Simulation summary

formula	symmetry	system	theory	remark	formation energy [eV]
Ga4P3As	R3m	neutral P-on-As antisite (site 1 of 2), 48-atom cell, from the pure elements	PET-OMat-S (machine-learned potential)	-	-0.25
Ni6AlTe2	Cm	neutral Te vacancy (V(Te)) (8-fold site), 36-atom supercell, referenced to the pure elements	LDA	doubtful: it includes the strain energy of another functional's geometry	2.70
TiRh5As	P4/mmm	neutral As vacancy (V(As)), 28-atom supercell, referenced to the pure elements	r2SCAN	-	4.04
TiIrPt2	P4/mmm	neutral Ti-on-Pt antisite, 32-atom cell, from the pure elements	PBEsol	-	-0.30
Sr2MnGaO5	Ima2	neutral Mn vacancy (V(Mn)), 36-atom supercell, referenced to the pure elements	PBEsol	-	3.20
Cd7HgS6Te2	P3m1	neutral native Cd interstitial (Cd(i)), 48-atom supercell, referenced to the pure elements	r2SCAN	-	1.72
ordered Hf0.5Ti1.5Cu	P4mm	neutral Hf antisite on the Cu site (Hf(Cu)) (13-fold site), 24-atom supercell, referenced to the pure elements	optB88-vdW	doubtful: it includes the strain energy of another functional's geometry	1.86
SrPtTeO6	P312	neutral Xe interstitial, 27-atom cell, from the pure elements	PET-MAD-S 1.6 (machine-learned potential)	-	5.70
Cd4Zn3S6Se	R3m	neutral Cd vacancy (V(Cd)) (site 2 of 4), 42-atom supercell, referenced to the pure elements	PET-OMat-S (machine-learned potential)	-	3.40
Zr8ZnN4	P-1	neutral Zr vacancy (V(Zr)) (site 1 of 2), 26-atom supercell, referenced to the pure elements	PBEsol	doubtful: it relaxed to a cell whose proportions differ from the given one's by over 8%	3.40
La2HfRh4Ge3	P-4m2	neutral native Hf interstitial (Hf(i)), 30-atom supercell, referenced to the pure elements	r2SCAN+SOC	doubtful: it includes the strain energy of another functional's geometry	3.26
Ta3Nb2Au	P4/mmm	neutral Au vacancy (V(Au)), 24-atom supercell, referenced to the pure elements	r2SCAN	-	2.27
In3GaPSb3	R3m	neutral Sb vacancy (next to 4 In), 32-atom cell, from the pure elements	r2SCAN+SOC	doubtful: it includes the strain energy of another functional's geometry	2.36
NaCaYF6	P3	neutral F vacancy (next to 1 Ca, 8 F, 1 Na and 2 Y), 27-atom cell, from the pure elements	PBEsol	-	6.54
Ti6NbBi	Amm2	neutral He in an interstitial position (He(i)), 32-atom supercell, referenced to the pure elements	PBEsol	-	2.35
Cs2TiP2	Ibam	neutral H in an interstitial position (H(i)), 30-atom supercell, referenced to the pure elements	HSE06	doubtful: it includes the strain energy of another functional's geometry	0.39